Simulation summary

Crystal & Space group & Theory & Mean spin polarisation of a current that phonons alone scatter [%] & Largest spin polarisation along any direction of a current that phonons alone scatter [%] & Size of the mean spin polarisation of a current that phonons alone scatter [%] & Phonon-limited resistivity at 300 K along the best direction [μΩ cm] \\
\hline
MnRhAl2 & P4/mmm & PBEsol & 79 & 79 & 79 & 9.32 \\
antiperovskite PtFe$_{3}$N & - & PBEsol & 54 & 54 & 54 & 23.37 \\
hexagonal Fe$_{3}$C & #182 & PBEsol & 59 & 63 & 59 & 17.06 \\